Computed values

With r2SCAN + T-matrix and Boltzmann transport, we obtain for iodine on the carbon site in 3C-SiC (F4̄3m) (charge +3, defect conc. 1E20 cm-3, w/o free-carrier scattering) (remark: this method missed its lab check on dopants that give free carriers; the defect's scattering is probably a little low; may not be converged in the phonon mesh) a kL (T = 300 K, boundary scattering length 20 nm) of 27.7 W/m·K, a kL (T = 300 K, boundary scattering length 100 nm) of 56.4 W/m·K and a kL (T = 300 K, boundary scattering length 1000 nm) of 85.5 W/m·K.